Calculated properties

Within r2SCAN, the (11-20) surface of MgCdSe2 (R-3m) (5.9 Å film) is found to have a mean distance to the nearest neighbour of 2.702 Å, a distance between the film's outermost nuclei of 3.962 Å and a shortest distance between two atoms of 2.574 Å.

Within r2SCAN, a (101)-oriented surface of Nb4NiP (P4/mcc, #124) (3.8 Å film) is found to have a work function of 4.00 eV.